- clean W(110), surface W atom (bonded to H and 10 W, and to C and Ga of the adsorbate; level with the adsorbate-free surface's top heavy atom) beside reacted GaEt3 (split into C4H10Ga (on W) and C2H5 (on W)), surface coverage 0.88 nm⁻²: r2SCAN+rVV10 (remark: other products may be lower) bond length d(W-H) 2.07 Å, length of the shortest tungsten–tungsten bond 2.69 Å, maximum bond distance r_max(W–W) 3.20 Å, surface–adsorbate W–C bond length 2.31 Å, surface–adsorbate W–Ga bond length 3.01 Å